Simulation summary

Calculations on the Au-In compound AuIn (P4/nmm, tetragonal) with r2SCAN+SOC yield an electronic density of states near the Fermi level (within about 0.4 eV) of 0.283 states/eV per atom.